{"compound": "AlN(10-10), with one NH2 on each top Al and one H on each top N, after adsorbing 1.1 HF per nm²", "system": "lateral cell area of 0.93 nm²", "method": "r2SCAN+rVV10", "mean Bader charge before the modification (surface Al bonded to 1 F of the added atoms) [e]": 2.51, "mean Bader charge after the modification (surface Al bonded to 1 F of the added atoms) [e]": 2.53, "mean length of the intact back bonds to N before the modification (surface Al bonded to 1 F of the added atoms) [Å]": 1.898, "mean length of the intact back bonds to N after the modification (surface Al bonded to 1 F of the added atoms) [Å]": 1.876}
{"compound": "freestanding (100)-oriented rutile SnO2 (P42/mnm) film 6 cation layers thick", "system": "2×1 supercell, 2 NH3 adsorbed on each surface per 30 Å² cell", "method": "r2SCAN+rVV10", "remark": "not checked against measurements; sensitive to the arrangement of H", "magnitude of the difference between its faces' vacuum levels [eV]": 0.00, "change in ionisation energy from the bare film (from the bulk band edge, mean of both faces) [eV]": -3.50}